Formula & Symmetry & System & Method & Remark & Result \\
\hline
orthorhombic ordered Si$_{0.5}$Ge$_{0.5}$ & Pmm2 & +0.8% biaxial strain parallel to (001) & PET-OMat-S (machine-learned potential) & - & lowest zone-center optical phonon frequency (negative if imaginary) 97.96 cm^-1 \\
MgZnO2 & P3m1 & -3% uniaxial strain along [0001] & PBEsol & - & lowest zone-center optical phonon frequency (negative if imaginary) 136.1 cm^-1 \\
triclinic YTaBr$_7$F & P1 & - & SevenNet-l3i5+D3(BJ) (machine-learned potential) & - & lowest zone-center optical phonon frequency (negative if imaginary) 25.03 cm^-1 \\
tetragonal CaIr$_2$As$_2$ & I4/mmm & - & PBEsol & - & lowest zone-center optical phonon frequency (negative if imaginary) 91.24 cm^-1 \\
hexagonal GaGeN$_2$ & P6$_3$/mmc & - & PET-OMat-S (machine-learned potential) & - & lowest zone-center optical phonon frequency (negative if imaginary) 53.87 cm^-1 \\
zinc-blende CdTe & - & +1.5% (001) biaxial strain, out-of-plane dimension fixed & PBEsol+D3 & - & lowest zone-center optical phonon frequency (negative if imaginary) 141.1 cm^-1 \\
tetragonal RhCoAl$_2$ & P4/mmm & uniaxial strain ε = +0.75% along [100] & RPBE & - & lowest zone-center optical phonon frequency (negative if imaginary) 156.4 cm^-1 \\
2H-PbI$_2$ & - & - & rev-vdW-DF2 & - & lowest zone-center optical phonon frequency (negative if imaginary) 59.95 cm^-1 \\
monoclinic Cu$_3$In$_2$ScO$_6$ & C2/m & - & MACE-MPA-0 (machine-learned potential) & - & lowest zone-center optical phonon frequency (negative if imaginary) 76.14 cm^-1 \\
4H-SiC & - & uniaxial strain ε = +2.4% along [1-100] & PBE & - & lowest zone-center optical phonon frequency (negative if imaginary) 188.7 cm^-1 \\
BO$_2$N & - & 2D slab, ε$_{yy}$ = +1%, other strain components zero, y in-plane and ⊥ shortest lattice vector & rev-vdW-DF2 & - & lowest zone-center optical phonon frequency (negative if imaginary) 190.8 cm^-1 \\
2H-WSe$_2$ & - & +2% (0001) biaxial strain, out-of-plane dimension fixed & optB88-vdW & - & lowest zone-center optical phonon frequency (negative if imaginary) 21.58 cm^-1 \\
rhombohedral InSe & R3m & - & PBE+D3(BJ) & - & lowest zone-center optical phonon frequency (negative if imaginary) 38.81 cm^-1 \\
tetragonal FeRu & P4/mmm & uniaxial strain ε = +0.5% along [100] & PBEsol & doubtful & lowest zone-center optical phonon frequency (negative if imaginary) 160.8 cm^-1 \\
orthorhombic MgHf$_2$O$_5$ & Cmcm & - & MACE-MPA-0 (machine-learned potential) & - & lowest zone-center optical phonon frequency (negative if imaginary) 61.39 cm^-1 \\
hexagonal ZrCo$_3$B$_2$ & P6/mmm & uniaxial strain ε = -1% along [11-20] & PBEsol & - & lowest zone-center optical phonon frequency (negative if imaginary) 143.6 cm^-1 \\
orthorhombic MnFe$_2$Pd$_4$Ni$_5$ & Pmm2 & - & PET-OMat-S (machine-learned potential) & - & lowest zone-center optical phonon frequency (negative if imaginary) 84.92 cm^-1 \\
trigonal Sr$_3$ZrSn$_2$O$_9$ & P-3m1 & - & SevenNet-0 (machine-learned potential) & - & lowest zone-center optical phonon frequency (negative if imaginary) -130.7 cm^-1 \\
orthorhombic YSc$_2$N$_3$ & Cmcm & uniaxial strain ε = -1.5% along [010] & PET-OMat-S (machine-learned potential) & - & lowest zone-center optical phonon frequency (negative if imaginary) 121.5 cm^-1 \\
tetragonal NaAlSi & P4/nmm & +1.5% [001] uniaxial strain, lateral dimensions fixed & PET-MAD-S 1.6 (machine-learned potential) & - & lowest zone-center optical phonon frequency (negative if imaginary) 126.8 cm^-1 \\
tetragonal SiZrN$_2$ & P4/mmm & - & rev-vdW-DF2 & - & lowest zone-center optical phonon frequency (negative if imaginary) -358.3 cm^-1 \\
trigonal ordered Sn$_{0.5}$Si$_{0.5}$O$_2$ & P321 & - & MACE-MPA-0 (machine-learned potential) & - & lowest zone-center optical phonon frequency (negative if imaginary) -86.21 cm^-1 \\
rhombohedral Ga$_2$S$_3$ & R-3c & +3.6% (0001) biaxial strain, out-of-plane dimension fixed & PBE & - & lowest zone-center optical phonon frequency (negative if imaginary) 56.02 cm^-1 \\
gray antimony (Sb) & - & -0.5% biaxial strain parallel to (0001) & PET-OMAD-S (machine-learned potential) & - & lowest zone-center optical phonon frequency (negative if imaginary) 94.91 cm^-1 \\
monoclinic Hf$_3$Ti$_2$CrN$_6$ & Pm & - & PET-OMat-S (machine-learned potential) & - & lowest zone-center optical phonon frequency (negative if imaginary) 98.33 cm^-1 \\
orthorhombic ordered Ge$_{0.5}$Si$_{0.5}$O$_2$ & Cmmm & +1.12% [001]/[100] shear strain & PBE+D3(BJ) & - & lowest zone-center optical phonon frequency (negative if imaginary) 162.1 cm^-1 \\
CsNaI2 & P-3m1, no. 164 & same cell size and shape as CsInI2 & PBE & - & lowest zone-center optical phonon frequency (negative if imaginary) 31.49 cm^-1; mean high-frequency relative permittivity 2.860; isotropically averaged refractive index n(λ → ∞) 1.691; optical anisotropy Δn (n$_e$ − n$_o$) 0.021 \\
orthorhombic ordered CdS$_{0.5}$Se$_{0.5}$ & Pmn2$_1$ & - & PET-MAD-S 1.6 (machine-learned potential) & - & lowest zone-center optical phonon frequency (negative if imaginary) 38.63 cm^-1 \\
Zr2CN & P-3m1 & - & PBE & - & lowest zone-center optical phonon frequency (negative if imaginary) 177.8 cm^-1 \\
rhombohedral InGaSeTe & R3m & - & MACE-MPA-0+D3(BJ) (machine-learned potential) & - & lowest zone-center optical phonon frequency (negative if imaginary) 44.42 cm^-1 \\
cubic LiNiGa$_2$ & Fm-3m & in the unit cell of LiPtGa$_2$ & MACE-MPA-0 (machine-learned potential) & - & lowest zone-center optical phonon frequency (negative if imaginary) 111.1 cm^-1 \\
cubic MgCd$_2$ & Fd-3m & - & PET-OMAD-S (machine-learned potential) & - & lowest zone-center optical phonon frequency (negative if imaginary) -34.57 cm^-1 \\